| Formula | Case | Functional | Remark | Result |
|---|---|---|---|---|
| SiO2(0001) (α-quartz, bare, siloxane termination) | reaction GaMe3 → GaMe2* + Me* (dissociative adsorption), 1.44 nm² surface cell | r2SCAN+rVV10 | one edge is a state of the slab's back | ε_HOMO of the starting slab relative to the vacuum level -8.78 eV; energy of the slab's lowest unoccupied state relative to the vacuum level before reaction -2.26 eV |
| Si0.5Ge0.5(100)-(2×1), with one Cl on each dimer atom | etch step (*Si)GeCl3 + H(g) → *Si• + GeHCl3(g) (H• breaking the last Ge-Si back bond, from the Ge side; once the site has reacted with 2 Cl2), at a site with one Ge that starts bonded to Cl at 2.18, Cl at 2.18, Cl at 2.20, Cl at 2.77 and Si at 2.53 Å, whose 2.53 Å bond breaks, 1.22 nm² cell | r2SCAN+rVV10 | includes the strain of a crowded layer; its k-points omit Γ, so the gap may be too wide; one random arrangement of the alloy | position of the slab's highest filled level prior to reaction, with the vacuum level set to zero -6.57 eV; slab LUMO energy vs. vacuum before the reaction step -5.03 eV |
| hydroxylated m-HfO2(001) with 7.6 bridging OH per nm² | reaction O-H* + O-Ta(NtBu)(NEt2)2* → (O)2Ta(NtBu)(NEt2)* + HNEt2 (later ligand exchange; following O-H* + Ta(NtBu)(NEt2)3 → O-Ta(NtBu)(NEt2)2* + HNEt2; the grafted Ta is bonded to two O and one OH of the surface), 1.06 nm² surface cell | r2SCAN+rVV10 | - | position of the slab's highest filled level on the vacuum scale following the reaction and release of any volatile product -5.21 eV; lowest unoccupied energy level of the product slab with respect to vacuum, without any gaseous by-product -2.16 eV; change in slab dipole per cell along the outward normal from before to after the step, once any volatile product has left -0.12 e Å |
| hydroxylated α-Al2O3(0001) slab carrying 5.1 terminal OH and 5.1 bridging OH groups per square nanometre | reaction O-H* + MgCp2 → O-Mg(C5H5)* + CpH (first ligand exchange), 1.37 nm² surface cell | r2SCAN+rVV10 | - | ε_HOMO of the starting slab relative to the vacuum level -7.48 eV; energy of the slab's lowest unoccupied state relative to the vacuum level before reaction -1.76 eV |
| (0001)-oriented beta-Si3N4 with surface concentrations of 6.0 NH2/nm2 and 6.0 NH/nm2 | reaction N-Ti(NMe2)3* + N2H4 → N-Ti(NMe2)2(NHNH2)* + HNMe2 (co-reactant's ligand exchange; following N-H* + Ti(NMe2)4 → N-Ti(NMe2)3* + HNMe2; the grafted Ti is bonded to one NH of the surface), 1.50 nm² surface cell | r2SCAN+rVV10 | - | position of the slab's highest filled level on the vacuum scale following the reaction and release of any volatile product -4.31 eV; lowest unoccupied energy level of the product slab with respect to vacuum, without any gaseous by-product -1.38 eV; change in slab dipole per cell along the outward normal from before to after the step, once any volatile product has left -0.08 e Å |
| 4H-SiC(0001), with one H on each top Si atom | etch step (*C)2Si(OH)2 + H2O(g) + H2O(g) → (*C)Si(OH)3 + *CH + H2O(g) (H2O breaking the Si-C back bond, with a second H2O as the proton's relay; once the site has reacted with 1 H2O), 0.98 nm² cell | r2SCAN+rVV10 | on the hexagonally stacked one of this polytype's two terraces | position of the slab's highest filled level prior to reaction, with the vacuum level set to zero -5.89 eV; slab LUMO energy vs. vacuum before the reaction step -3.11 eV; highest occupied orbital energy ε_HOMO of the slab relative to E_vac (post-step, any volatile product removed) -5.64 eV; vacuum-aligned lowest unoccupied level of the product slab, free of gaseous products -2.83 eV |
| amorphous Si2N2O with NH2, OH and NH surface densities of 1.7, 3.4 and 3.4 nm⁻², respectively | etch step (*N)(*O)2SiF + HF(g) + HF(g) → (*O)2SiF2 + *NH + HF(g) (HF breaking the Si-N back bond, with a second HF as the proton's relay), at the Si initially bonded to F (1.59 Å), O (1.62 Å), O (1.62 Å) and N (1.70 Å), breaking its 1.70 Å bond, 1.18 nm² cell | r2SCAN+rVV10 | one patch of a glass that a learned potential made; one site of one small amorphous model; the surface is metastable, as it has a lower form | position of the slab's highest filled level prior to reaction, with the vacuum level set to zero -6.01 eV; slab LUMO energy vs. vacuum before the reaction step -1.52 eV |
| (10-10)-oriented AlN functionalized with a single NH2 at every surface Al site and a single H at every surface N site | reaction N-H* + N-Ti(NH2)3* → (N)2Ti(NH2)2* + NH3 (condensation; following N-H* + TiCl4 → N-TiCl3* + HCl and then N-TiCl3* + NH3 → N-TiCl2(NH2)* + HCl and then N-TiCl2(NH2)* + NH3 → N-TiCl(NH2)2* + HCl and then N-TiCl(NH2)2* + NH3 → N-Ti(NH2)3* + HCl; the grafted Ti is bonded to one NH and one NH2 of the surface), 0.93 nm² surface cell | r2SCAN+rVV10 | - | ε_HOMO of the starting slab relative to the vacuum level -5.32 eV; energy of the slab's lowest unoccupied state relative to the vacuum level before reaction -1.61 eV; Δμ_⊥ per cell (TS minus unreacted surface, positive toward vacuum) 0.12 e Å |